Relaxed structures from a DFT study of In on B's site at the B core of the 90° Shockley partial in BAs (F-43m)

They can include metastable forms and reference structures, such as a clean host or a free molecule. Learned potentials proposed many of the starting structures, and made any amorphous part.

The defect in the dipole's cell (As288B287In, charge +2), relaxed in r2SCAN:
576
Lattice="16.5858 -16.6472 0.0114 18.557 16.6472 -0.0169 0 0 13.5337" pbc="T T T"
As 17.323 -14.205 0.022
B 19.236 -13.497 0.02
As 13.286 -11.443 0.02
As 19.15 -11.426 0.015
B 15.239 -10.738 0.019
B 21.068 -10.708 0.009
As 9.28 -8.677 0.021
As 15.205 -8.656 0.016
As 21.04 -8.654 0.009
B 11.258 -7.972 0.004
B 17.164 -7.967 0.013
As 17.185 -5.891 0.013
As 22.988 -5.921 0.005
B 24.932 -5.264 0.02
B 7.249 -5.172 0.01
B 13.274 -5.171 0.009
B 19.148 -5.205 0.009
As 24.965 -3.212 0.031
As 7.179 -3.08 0.009
As 19.234 -3.13 0.008
B 21.204 -2.452 0.001
B 3.158 -2.434 0.003
As 15.605 -0.334 0.009
B 0.974 0.355 0.029
B 17.581 0.356 -0.002
As 17.81 2.427 0.003
As 29.996 2.377 0.018
As 6.483 2.486 0
As 12.096 2.578 0.002
B 25.826 3.013 0.036
B 19.795 3.119 0.003
B 31.936 3.127 0.012
B 14.028 3.195 0
As 25.849 5.132 0.018
As 14.089 5.24 0.003
As 19.894 5.194 0.005
B 27.839 5.845 0.008
B 16.029 5.91 0.003
B 21.875 5.874 0.009
As 10.251 7.984 -0.009
As 16.053 7.967 0.004
As 21.902 7.959 0.007
B 12.191 8.639 0.013
B 17.991 8.659 0.002
B 23.871 8.652 0.012
As 12.179 10.678 0.031
As 17.964 10.729 -0.001
As 23.847 10.75 0.004
B 14.1 11.373 -0.004
B 19.897 11.429 -0.002
As 19.798 13.505 -0.012
B 15.931 14.179 -0.008
B 26.904 -2.584 0.11
As 2.969 -0.342 0.056
B 6.74 0.388 0.067
B 11.673 0.594 0.229
As 27.212 -0.589 0.413
B 10.021 0.605 0.843
As 10.435 -3.01 1.392
As 29.487 -0.557 1.545
As 9.332 2.633 1.519
B 7.36 5.957 1.645
As 14.405 -14.215 1.712
B 16.331 -13.501 1.713
As 16.236 -11.429 1.709
As 22.036 -11.402 1.692
B 12.256 -10.783 1.711
B 18.172 -10.733 1.706
As 12.238 -8.67 1.704
As 18.138 -8.661 1.704
As 23.932 -8.652 1.681
B 8.287 -7.962 1.715
B 14.214 -7.968 1.709
B 20.08 -7.966 1.701
B 25.874 -8.008 1.695
As 25.872 -5.976 1.706
As 14.236 -5.873 1.708
As 20.098 -5.901 1.701
As 8.274 -5.83 1.703
B 16.22 -5.193 1.706
B 22.046 -5.223 1.697
B 10.284 -5.127 1.652
As 22.116 -3.155 1.698
As 4.15 -3.117 1.684
As 16.31 -3.112 1.706
B 29.697 -2.584 1.697
B 24.066 -2.495 1.715
B 6.071 -2.389 1.69
B 18.297 -2.426 1.7
B 12.454 -2.331 1.651
As 18.494 -0.353 1.688
As 24.241 -0.41 1.683
As 12.779 -0.253 1.729
B 20.494 0.341 1.666
B 33.224 0.347 1.684
B 14.734 0.382 1.711
As 20.751 2.409 1.689
As 3.631 2.451 1.703
As 14.928 2.457 1.693
B 28.871 2.983 1.706
B 16.884 3.133 1.696
B 22.785 3.073 1.692
B 5.513 3.187 1.683
B 11.211 3.318 1.674
As 28.828 5.122 1.699
As 16.974 5.203 1.695
As 22.858 5.164 1.697
As 11.213 5.329 1.686
B 24.859 5.83 1.718
B 13.154 5.942 1.695
B 18.932 5.89 1.696
As 13.16 7.979 1.703
As 18.96 7.964 1.695
As 24.87 7.95 1.705
B 15.091 8.658 1.697
B 20.914 8.653 1.696
As 15.067 10.713 1.697
As 20.886 10.734 1.693
B 16.986 11.418 1.693
B 22.833 11.441 1.691
As 16.904 13.485 1.686
B 18.81 14.199 1.688
As 18.607 16.29 1.696
B 27.802 -5.323 1.754
As 27.796 -3.294 1.799
As 5.998 -0.287 1.846
B 3.942 0.372 1.761
As 26.74 2.314 1.777
B 26.195 0.282 1.94
As 9.986 0.178 2.888
As 32.272 -0.384 3.344
B 23.308 0.303 3.344
B 30.231 0.31 3.317
B 8.345 3.275 3.253
As 8.328 5.31 3.325
As 17.327 -14.205 3.404
B 19.238 -13.493 3.404
As 13.281 -11.449 3.399
As 19.149 -11.428 3.397
B 15.236 -10.744 3.399
B 21.07 -10.725 3.39
As 9.278 -8.678 3.403
As 15.204 -8.661 3.397
As 21.037 -8.668 3.39
B 11.249 -7.951 3.391
B 17.163 -7.97 3.395
B 22.968 -7.987 3.377
As 17.185 -5.894 3.394
As 22.973 -5.945 3.386
As 11.263 -5.826 3.38
B 24.913 -5.321 3.391
B 7.224 -5.191 3.409
B 13.259 -5.155 3.401
B 19.146 -5.205 3.391
As 24.929 -3.301 3.397
As 30.633 -3.21 3.408
As 6.896 -3.115 3.419
As 13.322 -3.059 3.408
As 19.231 -3.133 3.389
B 3.161 -2.437 3.405
B 15.354 -2.402 3.403
B 21.193 -2.448 3.386
In 9.174 -2.172 3.378
As 21.357 -0.372 3.37
As 2.955 -0.344 3.413
As 15.57 -0.329 3.434
B 0.983 0.356 3.39
B 17.578 0.355 3.406
B 11.893 0.497 3.413
As 17.81 2.425 3.39
As 23.719 2.362 3.414
As 29.964 2.385 3.378
As 6.465 2.536 3.382
As 12.102 2.563 3.368
B 19.797 3.112 3.385
B 31.924 3.117 3.379
B 14.032 3.184 3.387
As 25.843 5.127 3.436
As 14.088 5.237 3.387
As 19.893 5.188 3.386
B 27.838 5.839 3.399
B 16.03 5.905 3.387
B 21.872 5.864 3.388
B 10.254 5.964 3.375
As 21.894 7.949 3.388
As 10.251 7.996 3.387
As 16.051 7.963 3.387
B 12.194 8.636 3.401
B 23.86 8.636 3.394
B 17.989 8.656 3.388
As 12.185 10.67 3.421
As 17.962 10.726 3.386
As 23.826 10.726 3.39
B 14.097 11.382 3.396
B 19.895 11.424 3.386
As 19.799 13.499 3.382
B 15.928 14.179 3.378
B 26.824 -2.597 3.507
B 25.815 3.007 3.478
B 6.917 0.52 3.654
As 26.514 -0.593 3.813
B 8.568 0.543 4.336
As 24.228 -0.568 4.928
As 9.21 2.553 4.94
B 33.214 0.346 5.047
B 7.366 5.955 5.036
As 14.39 -14.218 5.09
B 16.323 -13.507 5.094
As 16.23 -11.434 5.092
As 22.035 -11.396 5.087
B 12.281 -10.751 5.091
B 18.168 -10.738 5.09
As 12.254 -8.656 5.085
As 18.133 -8.667 5.087
As 23.933 -8.65 5.067
B 8.283 -7.974 5.098
B 14.222 -7.96 5.088
B 20.073 -7.976 5.082
B 25.871 -7.991 5.088
As 25.872 -5.958 5.096
As 8.274 -5.851 5.099
As 14.244 -5.872 5.086
As 20.088 -5.915 5.082
B 27.806 -5.308 5.124
B 10.289 -5.18 5.111
B 16.225 -5.193 5.086
B 22.031 -5.246 5.077
As 22.085 -3.196 5.077
As 4.126 -3.139 5.13
As 16.318 -3.116 5.087
B 24.023 -2.582 5.074
B 29.656 -2.508 5.088
B 6.025 -2.4 5.145
B 18.303 -2.426 5.082
As 18.504 -0.352 5.089
As 29.477 -0.413 5.056
B 20.482 0.345 5.071
B 3.835 0.371 5.116
B 14.595 0.381 5.138
As 20.738 2.415 5.083
As 3.631 2.458 5.085
As 14.907 2.45 5.091
B 16.876 3.125 5.083
B 22.754 3.094 5.085
B 28.953 3.086 5.097
B 5.523 3.202 5.083
B 11.152 3.184 5.058
As 16.97 5.199 5.081
As 22.847 5.176 5.086
As 28.878 5.175 5.086
As 11.184 5.252 5.064
B 13.132 5.905 5.08
B 18.93 5.884 5.08
B 24.844 5.85 5.105
As 13.147 7.956 5.089
As 18.957 7.958 5.08
As 24.863 7.956 5.091
B 15.085 8.639 5.08
B 20.912 8.644 5.082
As 15.067 10.693 5.079
As 20.88 10.725 5.082
B 16.984 11.415 5.077
B 22.824 11.425 5.088
As 16.907 13.488 5.073
B 18.817 14.199 5.077
As 18.62 16.291 5.061
As 27.794 -3.275 5.16
B 12.405 -2.345 5.16
As 5.781 -0.298 5.161
As 12.51 -0.241 5.235
As 26.987 2.347 5.166
As 10.432 -3.094 5.289
B 27.529 0.305 5.327
As 8.689 -0.272 6.416
As 21.438 -0.381 6.727
As 32.35 -0.376 6.749
B 23.488 0.303 6.7
B 30.41 0.305 6.717
As 23.758 2.37 6.746
B 8.348 3.253 6.668
As 8.323 5.289 6.716
As 17.323 -14.205 6.788
B 19.238 -13.497 6.787
As 13.286 -11.443 6.786
As 19.15 -11.426 6.782
B 15.239 -10.739 6.786
B 21.069 -10.709 6.774
As 9.28 -8.684 6.791
As 15.205 -8.657 6.782
As 21.04 -8.654 6.773
B 11.262 -7.989 6.788
B 17.163 -7.968 6.78
B 22.975 -7.967 6.761
As 11.284 -5.893 6.783
As 17.185 -5.892 6.78
As 22.987 -5.919 6.77
B 24.931 -5.263 6.786
B 7.246 -5.181 6.79
B 13.275 -5.178 6.782
B 19.148 -5.205 6.775
As 24.965 -3.212 6.796
As 30.634 -3.225 6.764
As 7.174 -3.089 6.784
As 13.397 -3.083 6.802
As 19.234 -3.131 6.775
B 21.203 -2.452 6.767
B 3.156 -2.435 6.818
B 9.157 -2.36 6.759
B 15.393 -2.412 6.79
As 2.974 -0.341 6.83
As 15.59 -0.336 6.787
B 0.976 0.356 6.798
B 6.745 0.388 6.822
B 17.572 0.355 6.769
As 17.806 2.426 6.776
As 29.995 2.377 6.784
As 6.49 2.485 6.766
As 12.08 2.562 6.794
B 25.825 3.011 6.804
B 19.792 3.117 6.773
B 31.936 3.127 6.778
B 14.015 3.185 6.774
As 25.848 5.13 6.786
As 14.084 5.233 6.777
As 19.892 5.192 6.774
B 27.839 5.841 6.775
B 10.251 5.946 6.753
B 16.026 5.905 6.772
B 21.873 5.871 6.778
As 10.25 7.98 6.76
As 16.051 7.964 6.774
As 21.9 7.957 6.776
B 12.189 8.637 6.782
B 23.869 8.648 6.783
B 17.989 8.657 6.772
As 12.179 10.677 6.799
As 17.963 10.727 6.772
As 23.844 10.745 6.778
B 14.099 11.373 6.764
B 19.895 11.427 6.775
As 19.796 13.504 6.784
B 15.931 14.178 6.762
B 26.904 -2.584 6.875
B 11.618 0.578 7.054
As 27.212 -0.589 7.179
B 9.963 0.57 7.756
As 29.486 -0.557 8.312
As 9.333 2.546 8.297
As 23.931 -8.651 8.444
B 10.279 -5.137 8.434
As 10.309 -3.013 8.414
As 24.241 -0.411 8.449
B 20.495 0.341 8.432
B 5.514 3.192 8.448
B 11.184 3.311 8.449
B 7.36 5.963 8.409
As 14.405 -14.215 8.478
B 16.332 -13.501 8.48
As 16.236 -11.43 8.476
As 22.038 -11.4 8.457
B 12.259 -10.792 8.481
B 18.172 -10.733 8.473
As 12.243 -8.685 8.478
As 18.138 -8.662 8.47
B 8.288 -7.97 8.483
B 14.216 -7.973 8.477
B 20.08 -7.967 8.466
B 25.872 -8.005 8.462
As 25.871 -5.976 8.471
As 14.24 -5.878 8.478
As 20.099 -5.903 8.466
As 8.286 -5.845 8.474
B 27.8 -5.321 8.521
B 16.223 -5.195 8.475
B 22.047 -5.223 8.463
As 22.118 -3.155 8.464
As 4.223 -3.107 8.49
As 16.323 -3.114 8.481
B 29.694 -2.583 8.464
B 24.067 -2.495 8.48
B 6.186 -2.37 8.503
B 18.305 -2.428 8.47
B 12.402 -2.349 8.457
As 18.496 -0.354 8.455
As 12.744 -0.277 8.527
B 33.224 0.347 8.452
B 3.959 0.374 8.527
B 14.709 0.371 8.488
As 26.74 2.312 8.544
As 14.912 2.446 8.467
As 20.753 2.41 8.456
As 3.636 2.452 8.47
B 28.871 2.981 8.473
B 16.874 3.129 8.467
B 22.786 3.073 8.46
As 28.828 5.118 8.466
As 16.97 5.2 8.464
As 22.86 5.164 8.465
As 11.208 5.315 8.459
B 24.86 5.83 8.487
B 13.145 5.938 8.464
B 18.93 5.891 8.464
As 13.158 7.974 8.472
As 18.962 7.966 8.464
As 24.874 7.951 8.474
B 15.087 8.657 8.465
B 20.92 8.66 8.466
As 15.065 10.711 8.466
As 20.898 10.743 8.465
B 16.983 11.417 8.463
B 22.851 11.453 8.469
As 16.9 13.485 8.46
B 18.804 14.198 8.467
As 18.608 16.29 8.464
As 27.794 -3.293 8.565
As 6.032 -0.271 8.622
B 26.195 0.282 8.707
As 9.857 -0.234 9.791
B 8.344 3.28 10.009
B 22.968 -7.987 10.142
As 11.264 -5.842 10.146
B 9.401 -2.293 10.072
As 21.36 -0.372 10.136
As 32.27 -0.384 10.11
B 23.309 0.303 10.111
B 30.231 0.31 10.084
As 29.965 2.384 10.145
As 12.038 2.491 10.134
B 31.925 3.114 10.147
As 8.331 5.303 10.079
B 10.249 5.973 10.14
As 19.813 13.501 10.149
B 15.921 14.18 10.145
As 17.329 -14.205 10.17
B 19.239 -13.493 10.17
As 13.283 -11.454 10.168
As 19.15 -11.428 10.164
B 15.237 -10.746 10.166
B 21.07 -10.725 10.156
As 9.279 -8.685 10.171
As 15.207 -8.664 10.165
As 21.037 -8.668 10.156
B 11.252 -7.961 10.161
B 17.165 -7.972 10.163
As 17.189 -5.897 10.161
As 22.974 -5.946 10.153
B 24.913 -5.32 10.158
B 13.259 -5.16 10.168
B 19.15 -5.206 10.159
B 7.302 -5.114 10.171
As 24.929 -3.301 10.164
As 30.628 -3.209 10.175
As 13.331 -3.062 10.173
As 19.241 -3.134 10.156
As 7.289 -2.976 10.167
B 3.184 -2.435 10.17
B 15.362 -2.405 10.17
B 21.198 -2.449 10.153
As 2.966 -0.343 10.178
As 15.576 -0.331 10.198
B 0.989 0.356 10.156
B 11.801 0.408 10.195
B 17.582 0.355 10.17
As 17.811 2.427 10.156
As 23.72 2.362 10.181
As 6.465 2.556 10.153
B 25.816 3.006 10.245
B 13.987 3.149 10.154
B 19.8 3.116 10.151
As 25.844 5.126 10.203
As 14.07 5.214 10.153
As 19.898 5.195 10.153
B 27.839 5.836 10.166
B 16.017 5.893 10.154
B 21.882 5.877 10.155
As 10.25 7.997 10.153
As 16.046 7.956 10.154
As 21.912 7.969 10.154
B 12.192 8.639 10.167
B 17.987 8.654 10.155
B 23.887 8.671 10.16
As 12.184 10.671 10.188
As 17.964 10.725 10.152
As 23.878 10.783 10.155
B 14.095 11.383 10.163
B 19.898 11.426 10.153
B 26.824 -2.596 10.274
B 6.918 0.561 10.442
As 26.514 -0.593 10.579
B 8.564 0.563 11.142
As 24.229 -0.568 11.696
As 9.194 2.529 11.683
As 12.256 -8.659 11.85
As 23.936 -8.651 11.833
B 20.075 -7.976 11.85
B 22.033 -5.248 11.845
B 10.273 -5.127 11.836
As 22.088 -3.197 11.845
As 16.332 -3.117 11.845
As 10.302 -3 11.777
B 24.025 -2.582 11.842
B 18.313 -2.426 11.845
As 29.476 -0.412 11.823
B 20.486 0.347 11.836
B 33.214 0.346 11.813
As 14.904 2.447 11.849
As 20.741 2.417 11.848
B 16.874 3.126 11.845
B 5.516 3.21 11.849
B 11.134 3.19 11.817
As 11.179 5.246 11.823
As 16.97 5.199 11.845
B 13.125 5.906 11.844
B 18.932 5.888 11.845
B 7.365 5.953 11.791
As 18.963 7.963 11.844
B 15.083 8.639 11.845
B 20.919 8.654 11.846
As 15.067 10.693 11.844
As 20.895 10.736 11.842
B 16.982 11.416 11.841
B 22.845 11.441 11.843
As 16.904 13.488 11.833
B 18.811 14.199 11.832
As 18.62 16.291 11.824
As 14.391 -14.219 11.857
B 16.324 -13.508 11.861
As 16.231 -11.434 11.86
As 22.034 -11.392 11.856
B 12.282 -10.754 11.859
B 18.169 -10.738 11.857
As 18.134 -8.668 11.855
B 8.287 -7.969 11.862
B 14.224 -7.962 11.855
B 25.871 -7.987 11.853
As 25.871 -5.956 11.863
As 14.247 -5.874 11.851
As 20.09 -5.916 11.851
As 8.287 -5.846 11.856
B 27.805 -5.306 11.891
B 16.229 -5.194 11.851
As 27.793 -3.275 11.928
As 4.205 -3.125 11.853
B 29.653 -2.507 11.855
B 6.146 -2.371 11.853
B 12.36 -2.341 11.88
As 18.511 -0.351 11.853
As 5.792 -0.287 11.927
B 3.838 0.37 11.884
B 14.607 0.378 11.898
As 26.987 2.347 11.933
As 3.63 2.458 11.852
B 22.756 3.096 11.85
B 28.953 3.086 11.865
As 22.851 5.179 11.851
As 28.878 5.174 11.854
B 24.847 5.855 11.869
As 13.147 7.954 11.852
As 24.87 7.963 11.856
As 12.536 -0.252 11.978
B 27.528 0.305 12.095
As 8.673 -0.249 13.133
B 9.153 -2.329 13.381
B 8.329 3.264 13.397
B 22.976 -7.971 13.528
As 11.278 -5.862 13.516
As 30.634 -3.225 13.529
As 13.396 -3.08 13.521
B 15.395 -2.409 13.53
As 21.438 -0.381 13.494
As 32.35 -0.376 13.515
B 23.489 0.303 13.467
B 30.41 0.305 13.484
As 23.758 2.371 13.512
As 8.323 5.299 13.483
B 10.252 5.951 13.514
